DFT results

| Crystal | Symmetry | Case | Theory | Remark | Result | expt. |
|---|---|---|---|---|---|---|
| Sn3CO8 | C2, no. 5 | - | r2SCAN meta-GGA | - | hole mass (harmonic mean over directions) 3.003 m_e; shear modulus (Hill average) 48.14 GPa; Young's modulus (Hill average) 128.3 GPa | - |
| Pb2HfSnO6 | Fm-3m, no. 225 | external pressure of 4.5 GPa | GLLB-SC | - | hole mass (harmonic mean over directions) 0.606 m_e | - |
| InAlO3 | R3c | - | DFT-LDA | doubtful | hole mass (harmonic mean over directions) 2.550 m_e | - |
| AlPSe4 | I222, no. 23 | - | r2SCAN+D3(BJ) | - | hole mass (harmonic mean over directions) 1.343 m_e | - |
| Cd4ZnHgTe6 | Pm | +2.25% uniaxial strain along [010], other dimensions held | DFT (PBEsol) | doubtful: the gap is so narrow that the bands may be inverted | hole mass (harmonic mean over directions) 0.094 m_e | - |
| In3ScO6 | R3, no. 146 | - | DFT (PBE) | doubtful | hole mass (harmonic mean over directions) 2.005 m_e | - |
| La3Al3N2O6 | Cm, no. 8 | - | r2SCAN+D3(BJ) | - | hole mass (harmonic mean over directions) 3.974 m_e | - |
| HfSi2O6 | C222, no. 21 | -1.6% equibiaxial strain in (100) | DFT (PBEsol) | doubtful | hole mass (harmonic mean over directions) 2.342 m_e | - |
| strontium aluminum niobate | P4/mmm, no. 123 | under uniaxial strain of -0.75% in the [100] direction | r2SCAN meta-GGA | doubtful | hole mass (harmonic mean over directions) 1.359 m_e | - |
| CdZn4S4Se | R3m, no. 160 | - | DFT (PBEsol) | - | hole mass (harmonic mean over directions) 0.327 m_e | - |
| HfSi5C6 | P3m1, no. 156 | - | GFN1-xTB (tight binding) | - | hole mass (harmonic mean over directions) 1.944 m_e; shear modulus (Hill average) 43.22 GPa; Young's modulus (Hill average) 119.8 GPa; elastic constant C11 342.6 GPa; elastic constant C12 108.7 GPa | - |
| Bi2FeAlO6 | R3 | +2% biaxial strain in the (0001) plane | r2SCAN meta-GGA | not the ground state; doubtful | hole mass (harmonic mean over directions) 2.131 m_e | - |
| SnSi5Ge6 | Pmm2 | - | GLLB-SC | - | hole mass (harmonic mean over directions) 0.161 m_e | - |
| In2AlN3 | Cmc21 | - | revPBE+D3(BJ) | - | hole mass (harmonic mean over directions) 0.382 m_e | - |
| BaPb7Zn4S12 | Pm | - | DFT-LDA | - | hole mass (harmonic mean over directions) 0.357 m_e | - |
| ordered Mg0.5Zn0.5O | Pmmn, no. 59 | - | DFT (PBE) | - | hole mass (harmonic mean over directions) 1.353 m_e | - |
| Cs4RhCuC4 | P-3m1, no. 164 | - | DFT (PBEsol) | - | hole mass (harmonic mean over directions) 0.736 m_e | - |
| In3GaSe3S | - | freestanding sheet, strained -0.75% along both in-plane axes | DFT (PBEsol) | doubtful | hole mass (harmonic mean over directions) 0.312 m_e | - |
| ordered Ge1.5Si1.5N4 | Cc, no. 9 | - | DFT (PBEsol) | - | hole mass (harmonic mean over directions) 1.418 m_e | - |
| lonsdaleite (carbon) | P63/mmc, no. 194 | - | DFT (PBEsol) | - | hole mass (harmonic mean over directions) 0.456 m_e | C (diamond, Fd-3m): hole mass 1.1 m_e (single crystal, effective mass from Hall data, natural p-type, Hall measurements) |
| MgCd2Zn5Te8 | P3m1 | - | DFT (PBEsol) | - | hole mass (harmonic mean over directions) 0.248 m_e | - |
| cesium bromide | Fm-3m, no. 225 | at the lattice parameters of CsCl | DFT (PBEsol) | doubtful | hole mass (harmonic mean over directions) 1.291 m_e | - |
| Pb3ZrTi2O9 | Cm | +0.5% biaxial strain in the (001) plane | DFT (PBEsol) | - | hole mass (harmonic mean over directions) 0.537 m_e; energy relative to the unstrained cell 0.300 meV/atom; mean in-plane stress, positive in tension 1.051 GPa | - |
| Ga2AlN3 | P3m1, no. 156 | +1.5% biaxial (0001) strain at constant perpendicular cell length | DFT (PBE) | - | hole mass (harmonic mean over directions) 0.601 m_e; energy relative to the unstrained cell 7.021 meV/atom; mean in-plane stress, positive in tension 6.460 GPa | - |